* cubic ScAgCuIn (F4̄3m, cubic), -1% biaxial strain in the (001) plane: HSE06 volume per atom 17.9 Å³ per atom